Calculations on InCdMgAsSe₂ (space group #186) with r2SCAN yield an average volume per atom of 28 Å³ per atom.
With r2SCAN+rVV10, we obtain for GaAl4As5 (space group Cmc21) a theoretical density of 4.04 g/cm^3, a ΔE vs. competing phases of 9 meV/atom and an E_coh of 3.90 eV atom⁻¹.
With strained cells' stresses (r2SCAN), we obtain for the protactinium cobalt germanide PaCoGe (space group #216) (temperature: 900, bands: hse06, carriers: holes, doping: 19) a longitudinal (P-wave) modulus fed into AMSET of 229 GPa.
Calculations on the scandium magnesium nitride Sc₂Mg₁₄N₃ (space group #164) with PBEsol yield an average volume per atom of 19 Å³ per atom.
With an optimally tuned hybrid with spin-orbit coupling, we obtain for the mercury vanadium oxide Hg₃V₂O₆ (space group #2) a computed bandgap of 2.3 eV.
With Meep, on r2SCAN with the gap of HSE06, we obtain for Re₂AgBa₄LiN₈ (space group #6) an ER of the wire-grid polarizer (WGP) at 193 nm of 44.8 dB and a WGP transmittance at 193 nm of 27 %.
With HSE06, we obtain for In₃Mg₃Pb₃Na₂KSe₁₂ (space group #10) a computed bandgap of 1.4 eV.
Calculations on CdCs₂GeTe₄ (space group #70) with HSE06 yield a computed smallest direct gap of 1.62 eV and a computed band gap with SOC of 1.39 eV.
Calculations on caesium aluminate (space group #227) with r2SCAN yield a net magnetization of 0.0 μB/atom.
With Meep, on r2SCAN with the gap of HSE06, we obtain for half-Heusler BiCoHf an ER of the wire-grid polarizer (WGP) at 365 nm of 51.5 dB and a WGP transmittance at 365 nm of 56 %.
With rev-vdW-DF2, we obtain for HfMoTe2Se2 (space group P-3m1) a net magnetization of 0.0 μB/atom.
Calculations on the palladium tin oxide Pd₃SnO₈ (space group #14) with AMSET without the carriers' screening of phonons (r2SCAN's bands fitted to HSE06's, with spin-orbit coupling) yield an electron mobility at 900 K (AMSET) of 6 cm² V⁻¹ s⁻¹, an AMSET power factor at 900 K and optimal electron doping of 22.3 μW/(cm K²), a thermoelectric power from AMSET for 10¹⁹ electrons/cm³ at 900 K of -539 uV/K, a zT_max (n-type, 900 K, assumed κ_lat) of 1.03, a μe (AMSET, 900 K, second-best axis) of 8 cm² V⁻¹ s⁻¹ and a polar optical phonon scattering rate of electrons in the pure crystal at 900 K of 102.1 per ps.
With r2SCAN, we obtain for Mg₇NaK₆H₈F₁₃ (space group #99) an average volume per atom of 12 Å³ per atom.
With r2SCAN, we obtain for Lu₃CaCO₃ (space group #214) a smallest eigenvalue of the plasma frequency tensor of 3.64 eV, an Ep,mid/Ep,max of the three principal plasma energies of 1, a solar absorptance of a flat surface of 57 %, a visible light transmittance of a film 200 nm thick of 6 %, a quasi-static Q_LSPR (−ε1/ε2) at 555 nm of 0.00 and a reflectance (555 nm) of 10 %.
Calculations on Al₄Be₆Si₈C₁₁N₄ (space group #8) with r2SCAN+rVV10 yield a theoretical density of 3.08 g/cm^3, a ΔE vs. competing phases of 51 meV/atom and an E_coh of 6.07 eV atom⁻¹.
Calculations on Pd6Ga2O9 (space group F222) with r2SCAN with the gap of HSE06, with independent particles yield a k_film(193 nm) of 1.08 and a n_film(193 nm) of 2.79.
With Boltzmann equation in r2SCAN+rVV10, we obtain for Te₃S (space group #152) (temperature: 300) a κl,avg (300 K, phonon BTE, r2SCAN) of 1.10 W/m·K, a lowest principal lattice thermal conductivity at 300 K from the phonon Boltzmann equation with r2SCAN force constants of 0.84 W/m·K, an anisotropy factor κ_lat(max)/κ_lat(min) at T = 300 K from the BTE with the r2SCAN meta-GGA of 1.95, a mean fractional phonon linewidth at T = 300 K from r²SCAN Boltzmann transport calculations of 2.23 % and an off-diagonal fraction κOD/κL at 300 K (BTE, r2SCAN) of 10.25 %.
Calculations on the magnesium vanadium oxide Mg₄VO₅ (space group #87) (temperature: 300, grain: 20) with r2SCAN+U yield a r2SCAN+U BTE 4ph share of heat-carrying phonon scattering at T = 300 K of 6.0 % and a phonon mean free path at 50% cumulative lattice thermal conductivity at 300 K (BTE, r2SCAN+U) of 71.6 nm.
With HSE06, we obtain for CsInTe2 (space group I-42d) a computed smallest direct gap of 1.83 eV.
Calculations on ScY₂Rb₃Se₃S₃ (space group #8) with r2SCAN yield a shear modulus of 27 GPa and a modulus of elasticity of 68 GPa.
Calculations on the platinum hafnium sulfide Pt₂HfS₄ (space group #88) with r2SCAN+rVV10 yield a formation enthalpy of -1.0 eV atom⁻¹.
Calculations on BiInS2 (space group R-3m) with optB86b-vdW yield an average volume per atom of 26 Å³ per atom.
Calculations on the (100) surface of Cs-Ag compound Cs₂Ag₃ (space group #71) with PBEsol yield a γ_surf of 0.2 J m⁻².
With r2SCAN, we obtain for an AlGaCdSiAs₄(230) slab (space group #7) a γ_surf of 0.6 J m⁻².